Crystal & Space group & Theory & K_0 [GPa] \\
\hline
InGa2BP4 & Pm & GGA-PBEsol & 90 \\